First-principles data

## Ta2N (ditantalum nitride) in P-31m, Mg diffusing by the vacancy mechanism, occupying the Ta lattice site, associated with a missing Ta atom
RPBE on r2SCAN geometries results
remark: not checked against measurements
solute-vacancy binding energy (positive if they attract): 0.01 eV